DFT results

Within r2SCAN, YNi$_{3}$Rh$_{2}$ in Cmmm, No. 65 is found to have an interband ε2 (3 eV) of 13 and an interband ε2 (5 eV) of 5.6.
TlZnF$_{6}$ in R$\bar{3}$, No. 148 was studied in r2SCAN, where its site moments (Tl) equals 0.04 μB, its site moments (Zn) equals 0.25 μB and its site moments (F) equals 0.12 μB.